Calculated properties

We ran r2SCAN meta-GGA on LaTi2Ga2 (space group I4/mmm) (in the LaSc2Ga2 lattice) and found that its average nearest-neighbor distance ⟨dNN⟩ is 2.897 Å and its average of the 8 shortest interatomic distances from the Ti site is 2.969 Å. We ran r2SCAN+rVV10 on SnPb2O4 (space group P1) (+4.5% biaxial strain in the (001) plane, other dimensions held) and found that its average nearest-neighbor distance ⟨dNN⟩ is 2.118 Å, its shortest center-to-vertex distance in the Pb coordination polyhedron is 2.135 Å and its d_max from Pb to its first coordination shell is 2.276 Å. When MoNiSn (space group P6_3/mmc) (in the NbNiSn lattice) is calculated with r2SCAN meta-GGA, the average nearest-neighbor distance ⟨dNN⟩ is 2.665 Å and the average of the 14 shortest interatomic distances from the Mo site is 2.927 Å. We ran r2SCAN meta-GGA on GeSi2 (space group I4_1/amd) (under biaxial strain of +2.4% in the (001) plane, other dimensions fixed) and found that its average nearest-neighbor distance ⟨dNN⟩ is 2.411 Å, its shortest center-to-vertex distance in the Si coordination polyhedron is 2.399 Å and its d_max from Si to its first coordination shell is 2.436 Å. We ran r2SCAN meta-GGA on ferroelectric LiNbO3 (space group R3c) (+1.2% shear strain between [0001] and [1-100]) and found that its average nearest-neighbor distance ⟨dNN⟩ is 1.908 Å, its shortest center-to-vertex distance in the Nb coordination polyhedron is 1.870 Å and its d_max from Nb to its first coordination shell is 2.160 Å. When AgInSe2 (space group P-4m2) (in the AgGaSe2 lattice) is calculated with r2SCAN meta-GGA, the average nearest-neighbor distance ⟨dNN⟩ is 2.533 Å and the average of the 4 shortest interatomic distances from the In site is 2.530 Å. When W2AuPd3 (space group Pmm2) (uniaxial ε_[001] = +2.4%, ε⊥ = 0) is calculated with r2SCAN meta-GGA, the average nearest-neighbor distance ⟨dNN⟩ is 2.755 Å, the shortest center-to-vertex distance in the Pd coordination polyhedron is 2.739 Å and the d_max from Pd to its first coordination shell is 2.960 Å. When TaNbMn (space group Imma) (in the TaVMn lattice) is calculated with r2SCAN meta-GGA, the average nearest-neighbor distance ⟨dNN⟩ is 2.542 Å and the average of the 6 shortest interatomic distances from the Nb site is 2.455 Å. We ran HSE06 hybrid DFT on TiSi3O8 (space group P-4) (in the GeSi3O8 lattice) and found that its average nearest-neighbor distance ⟨dNN⟩ is 1.627 Å and its average of the 4 shortest interatomic distances from the Ti site is 1.783 Å. When Ce2N2S (space group P-3m1) (on the lattice of Ce2N2Se) is calculated with HSE06 hybrid DFT, the average nearest-neighbor distance ⟨dNN⟩ is 2.435 Å and the average of the 12 shortest interatomic distances from the S site is 3.236 Å. We ran r2SCAN meta-GGA on V6CN5 (space group Amm2) (in the Ta6CN5 lattice) and found that its average nearest-neighbor distance ⟨dNN⟩ is 2.018 Å and its avg. 1NN shell distance (V site) is 2.150 Å. We ran r2SCAN meta-GGA on PtLiZn (space group I4mm) (in the PtAuZn lattice) and found that its average nearest-neighbor distance ⟨dNN⟩ is 2.627 Å and its average of the 12 shortest interatomic distances from the Li site is 2.850 Å. We ran r2SCAN+D3(BJ) on CdSe (space group P3_221) (in the HgSe lattice) and found that its average nearest-neighbor distance ⟨dNN⟩ is 2.697 Å and its average of the 2 shortest interatomic distances from the Cd site is 2.697 Å. When PdCuAl2 (space group P4/mmm) (in the PdCuZn2 lattice) is calculated with r2SCAN meta-GGA, the average nearest-neighbor distance ⟨dNN⟩ is 2.614 Å and the average of the 12 shortest interatomic distances from the Al site is 2.667 Å. When ordered GaAlTe1.5Se1.5 (space group Cm) (in the Ga2Al2Te3S3 lattice) is calculated with rVV10, the average nearest-neighbor distance ⟨dNN⟩ is 2.501 Å and the avg. 1NN shell distance (Se site) is 2.549 Å. When ZnS (space group R3m) (under biaxial strain of +4.5% in the (0001) plane, other dimensions fixed) is calculated with HSE06 hybrid DFT, the average nearest-neighbor distance ⟨dNN⟩ is 2.388 Å, the shortest center-to-vertex distance in the S coordination polyhedron is 2.387 Å and the d_max from S to its first coordination shell is 2.433 Å. When ordered MgS0.8Te0.2 (space group I-4m2) (under biaxial strain of +2.25% in the (001) plane, other dimensions fixed) is calculated with HSE06 hybrid DFT, the average nearest-neighbor distance ⟨dNN⟩ is 2.535 Å, the shortest center-to-vertex distance in the Te coordination polyhedron is 2.770 Å and the d_max from Te to its first coordination shell is 2.770 Å. We ran r2SCAN meta-GGA on Ca2RuZnO6 (space group I4/m) (on the lattice of Sr2RuZnO6) and found that its average nearest-neighbor distance ⟨dNN⟩ is 2.049 Å and its average of the 12 shortest interatomic distances from the Ca site is 2.804 Å. We ran r2SCAN meta-GGA on Al3N2P (space group P3m1) (+1.5% shear, axes [0001] and [11-20]) and found that its average nearest-neighbor distance ⟨dNN⟩ is 1.963 Å, its shortest center-to-vertex distance in the N coordination polyhedron is 1.887 Å and its d_max from N to its first coordination shell is 1.996 Å. When ordered Na0.5Rb0.5BiSe2 (space group C2) (in the NaRbBi2S4 lattice) is calculated with r2SCAN meta-GGA, the average nearest-neighbor distance ⟨dNN⟩ is 2.807 Å and the average of the 5 shortest interatomic distances from the Se site is 3.007 Å. We ran r2SCAN meta-GGA on SrAlSi (space group Cmcm) (in the CaAlSi lattice) and found that its average nearest-neighbor distance ⟨dNN⟩ is 2.752 Å and its average of the 17 shortest interatomic distances from the Sr site is 3.435 Å. We ran r2SCAN meta-GGA on Sr2Ag3In (space group Cm) (in the Ba2Ag3In lattice) and found that its average nearest-neighbor distance ⟨dNN⟩ is 3.073 Å and its average of the 16 shortest interatomic distances from the Sr site is 3.741 Å. We ran r2SCAN meta-GGA on SrCdO2 (space group P3_121) (in the SrZnO2 lattice) and found that its average nearest-neighbor distance ⟨dNN⟩ is 2.095 Å and its average of the 4 shortest interatomic distances from the Cd site is 2.090 Å. We ran HSE06 hybrid DFT on ThSeF2 (space group Pmmn) (in the ThSF2 lattice) and found that its average nearest-neighbor distance ⟨dNN⟩ is 2.527 Å and its average of the 16 shortest interatomic distances from the Se site is 3.190 Å.